First-principles data

DFT (r2SCAN) predicts that a complex of F incorporated on the N sublattice and a vacant Ga site (F<sub>N</sub>–Va<sub>Ga</sub>) in GaN (charge +1, Cs symmetry, atom: the defect's F, with 3 Ga as neighbours) (remark: the ground state's spin is unsure) has a largest wavenumber from the one-atom partial Hessian (rest of the lattice frozen) of 298 1/cm, an Einstein-oscillator wavenumber ν̃_E for one atom vibrating along its second-stiffest axis in an otherwise rigid lattice of 283 1/cm and an Einstein wavenumber along the softest principal axis (all other atoms fixed) of 232 1/cm.